ordered Ba0.5Ca0.5SnO3 [No. 123] was studied in MACE-MPA-0 (machine-learned potential), where its GH equals 80.13 GPa, its aggregate Young's modulus Y (VRH) equals 202.3 GPa, its elastic stiffness c11 equals 262.8 GPa, its elastic stiffness c12 equals 87.45 GPa, its elastic stiffness c13 equals 77.53 GPa and its elastic stiffness c33 equals 266.6 GPa.
Within rev-vdW-DF2, Sn2BiTaO6 [Pmm2] is found to have a mean atomic volume of 16.6 Å^3/atom.
L12 PdCu3 (-4.5% (001) biaxial strain) was studied in revPBE, where its calculated band gap equals 0.00 eV. In the lab, unstrained PdCu3 (Fm-3m) shows a band gap of 0 eV (a metal, no gap).
ordered Sn0.5Ge0.5 [No. 156] (+2% biaxial strain in (0001), no Poisson relaxation) was studied in LDA, where its total energy per atom referenced to zero strain equals 8.263 meV per atom and its mean in-plane normal stress in the tension-positive convention equals 2.252 GPa.
Within PET-OMAD-S+D3(BJ) (machine-learned potential), ordered Ga0.75Al0.25P0.75As0.25 [No. 38] (under uniaxial strain of +1.2% in the [100] direction) is found to have a mean atomic volume of 20.3 Å^3/atom.
A sheet of Co1 Ni1 O4 (uniaxially strained by -2% along a shortest lattice vector) was studied in WC, where its density of states within about 0.2 eV of the Fermi energy equals 0.453 states/eV per atom, its spin polarization ratio near the Fermi energy equals -94.23 %, its maximum spin magnetic moment on a single atom equals 0.752 μB, its total energy per atom referenced to zero strain equals 3.802 meV per atom and its σ2D (uniaxial, tensile positive) equals -2.708 N/m.
Within LAK, ordered Ge0.625Si0.375 [No. 160] (under uniaxial strain of +1.5% in the [0001] direction) is found to have an effective mass of electrons of 0.17 m0.
ordered Hf0.5Zr0.5C [No. 166] (+2.4% biaxial strain in (11-20), no Poisson relaxation) was studied in PET-OMAD-S (machine-learned potential), where its total energy per atom referenced to zero strain equals 24.10 meV per atom and its mean in-plane normal stress in the tension-positive convention equals 12.58 GPa.
Within GW (G0W0 from PBE), cubic BaTiO3 [Pm-3m] is found to have a calculated band gap of 3.03 eV. In experiments on it, the band gap is 3.41 eV (thermal gap from high-temperature equilibrium conductivity (above 600 C), conductivity minimum vs PO2).
Within PBE, trigonal Te [P3121] (-1.5% biaxial strain in the (10-10) plane) (remark: doubtful: the gap is so narrow that the bands may be inverted) is found to have an effective mass of electrons of 0.23 m0. Experiment gives unstrained Te (P3121) an electron mass of 0.08 m_e (density-of-states).
mercury ferrite (HgFe2O4) [No. 141] was studied in PBE+U, where its length of lattice vector a equals 6.278 Å and its unit cell dimension c equals 8.964 Å.
TiNbC2 [R-3m] was studied in PBEsol, where its density of states within about 0.4 eV of the Fermi energy equals 0.314 states/eV per atom.